Simulation summary

Q: What does optB88-vdW//rev-vdW-DF2 give for adsorbed CH3CH2OH on Mo(110) (remark: the same calculation in rev-vdW-DF2 missed its lab check)?
A: The adsorption energy, with more negative values meaning stronger binding is -0.96 eV and the formation energy taking CH4(g), H2O(g) and H2(g) as reference states is 0.69 eV.

Q: What does HSE06 + one-dimensional multiphonon theory give for a gallium vacancy paired with an oxygen vacancy in IGZO in P2/m (ordered cations, at the O site with nearest neighbours 2 Ga + 2 Zn (d_avg = 1.99 Å), spin moment 2 μB in the +1 charge state and 1 μB in the 0 charge state) (remark: one charge is never the lowest (negative U); the carrier changes its orbital on the way; from an extrapolated curve; other routes probably dominate; depends on where the coupling is taken; such values missed their lab check badly, and real capture can be far faster)?
A: The direct NMP electron capture cross section, 300 K, charge state +1 is 3.1e-17 cm², the direct NMP electron capture cross section, 150 K, charge state +1 is 9.4e-18 cm², the direct NMP electron capture cross section, 450 K, charge state +1 is 7.4e-17 cm², the electron trapping coefficient at 300 K via direct multiphonon emission, trap charge state +1 prior to capture is 7.2e-10 cm³/s and the E_σ for electron capture near 300 K, initial charge state q = +1 is 0.06 eV.

Q: What does r²SCAN give for an O atom (bonded to 1 Ga and 3 Zn; 3.68 Å from the defect) at an O vacancy (charge +2; the missing O was bonded to 1 Ga and 3 Zn; nearest metals Ga at 2.1 Å, Zn at 2.2 Å, Zn at 2.2 Å, Zn at 2.2 Å and Ga at 3.0 Å) in a-GaZnO (Ga:Zn = 1:1) (remark: not checked against measurements; a learned potential made the glass; includes a lasting rearrangement of the glass; without the cell's charged background, about 0.2 eV higher per unit of positive charge; with the core hole its sign may differ)?
A: The initial-state contribution to the O 1s binding energy shift from the average over O atoms in the defect-free film is 0.22 eV and the O 1s binding energy shift without final-state effects, relative to the same atom in the absence of the defect is 0.04 eV.

Task: estimate the transition-state theory on ωB97M-V//r2SCAN+rVV10 result for the reaction O-H* + SiMe3(NHSiMe3) → O-SiMe3* + SiMe3(NH2) (SiMe3(NHSiMe3) = hexamethyldisilazane) on model SiOCH: methylated a-SiO2, 2.8 Si-CH3 nm⁻², 1.4 OH nm⁻² (1.45 nm² slab cell, gas phase at 10 Pa) (remark: r2SCAN+rVV10 missed its lab check on sticking probabilities; one patch of a glass that a learned potential made; the slab may have a lower form).
Answer: base-10 logarithm of the per-site net rate in s⁻¹ at 150 °C, assuming no competing reactions -1.8, base-10 logarithm of the per-site net rate in s⁻¹ at 250 °C, assuming no competing reactions -2.1, base-10 logarithm of the per-site net rate in s⁻¹ at 350 °C, assuming no competing reactions -2.3 and base-10 logarithm of the per-site net rate in s⁻¹ at 450 °C, assuming no competing reactions -2.4

Task: estimate the transition-state theory on PBEsol result for a single W adatom on Ru(0001) with Si in a quarter of its top layer (remark: not checked against measurements; the added element's arrangement is assumed).
Answer: k_hop per path along the easiest direction (T = 25 °C) 9.8 s⁻¹, k_hop per path along the easiest direction (T = 100 °C) 1900 s⁻¹, k_hop per path along the easiest direction (T = 250 °C) 780000 s⁻¹ and k_hop per path along the easiest direction (T = 400 °C) 2.2e+07 s⁻¹

Q: What does r2SCAN-D4/SMD//B3LYP-D4 with no outer waters give for the aqueous conversion of [Sn(C3H4N2)(OH)(H2O)]⁺ (distorted trigonal pyramidal, singlet, ligand bound by 1 ring N, protonated at ring N) to [Sn(C3H4N2)(OH)(H2O)2]⁺ (seesaw, singlet, ligand bound by 1 ring N, protonated at ring N) (balanced by liquid water; ligand, in any protonation state: imidazole) (remark: not checked against measurements)?
A: The standard Gibbs energy change (ΔG°, 25 °C) is -0.1 kJ/mol.

Q: What does harmonic transition-state theory on r2SCAN+rVV10//rev-vdW-DF2 give for the decomposition of chemisorbed or physisorbed Ti(NH2)Br to surface-bound Ti(NH2) and Br on N/Ti-terminated TiN(100) (remark: the same calculation in rev-vdW-DF2 missed its lab check on barriers)?
A: The log10 of the rate constant of the forward reaction in s⁻¹ at 200 °C is -3.6, the log10 of the rate constant of the forward reaction in s⁻¹ at 300 °C is -0.7, the log10 of the rate constant of the forward reaction in s⁻¹ at 400 °C is 1.3 and the log10 of the reverse reaction rate per site in s⁻¹ at unit coverages and 300 °C is 11.4.

Q: What does GGA-PBEsol give for wurtzite ZnO doped with 33.3% Cd on the cation sites (stress-free, single Zn32Cd16O48 special quasirandom structure, collective polarization reversal through the hexagonal-BN-like intermediate) (remark: not checked against measurements)?
A: The polarization switching barrier is 99.6 meV per formula unit, the relative energy of the reversed state (initial state = 0, dopants not redistributed) is 0.1 meV per formula unit and the spontaneous polarization P_s (half the switched charge along c) is 78.2 μC/cm2.